First-principles data

1. Mg<sub>2</sub>TiGeO<sub>6</sub> (space group #38), 2/2 superlattice: SevenNet-0 (machine-learned potential) volume 9.7 Å³/atom
2. intermetallic Y<sub>2</sub>CrFeIn (space group #51), 2/2 superlattice: PET-OMat-S (machine-learned potential) volume 21.6 Å³/atom
3. ordered GaP<sub>0.5</sub>As<sub>0.25</sub>Sb<sub>0.25</sub> (space group #82): PBEsol mean electron mass 0.06 m_e
4. ordered Nb<sub>2</sub>Te<sub>2</sub>Se<sub>0.5</sub>S<sub>0.5</sub> (space group #8), 1/1 superlattice: WC (remark: doubtful: it includes the strain energy of another functional's geometry) energy of formation -0.67 eV/atom
5. Te<sub>2</sub>As<sub>2</sub>S, freestanding sheet, double layer, interlayer rotation 180°, Te at the S top site: HSE06+D3 lattice constant a 3.867 Å, mean distance to the nearest neighbour 2.734 Å, height between the outermost atoms 16.08 Å, spacing of the two layers' centres 9.745 Å
6. intermetallic TaCuNiPd (space group #11), 1/1 superlattice: PET-OMat-S (machine-learned potential) elastic Debye temperature 319.9 K
7. indium antimonide (InSb) (space group #129): PBEsol density 7.132 g/cm³, mean distance to the nearest neighbour 3.007 Å, lattice constant a 4.807 Å, lattice constant c 4.767 Å, mean distance from Sb to its 4 nearest neighbours 3.007 Å; vs measured: InSb (zinc blende, F-43m): density = 5.789 g/cm³
8. cesium gold copper selenide (Cs<sub>2</sub>AuCuSe<sub>2</sub>) (space group #12): r2SCAN+D4 mean electron mass 0.38 m_e
9. intermetallic CaCu<sub>2</sub>Sn<sub>2</sub> (space group #12): HSE12s computed band gap 0.00 eV
10. Nb2Se3 (space group P21/m): r2SCAN mean distance from Se to its 3 nearest neighbours 2.618 Å
11. GeP, sheet: HSE06+D3 electron affinity 4.11 eV
12. intermetallic Ti<sub>2</sub>GaZn<sub>3</sub> (space group #166): PBEsol net moment 0.00 μB/atom
13. Ag3Sn (space group Imm2): rev-vdW-DF2 computed band gap 0.00 eV; vs measured: Ag3Sn (Pmmn): band gap = 0 eV (a metal, no gap)
14. intermetallic GdYRu<sub>2</sub>Pd<sub>2</sub> (space group #51), 2/2 superlattice: PBEsol density 10.33 g/cm³, mean distance to the nearest neighbour 2.727 Å, lattice constant a 5.021 Å, lattice constant b 5.356 Å, lattice constant c 7.906 Å, mean distance from Y to its 16 nearest neighbours 3.156 Å
15. ZrSeHI, freestanding sheet, two monolayers in the same orientation, selenium above zirconium: r2SCAN+D3(BJ) binding energy of the two layers 0.327 J/m²
16. Sb<sub>2</sub>S<sub>2</sub>Te, freestanding sheet, 2L, θ = 180°, S atop S: HSE06+D3 ionization energy 6.13 eV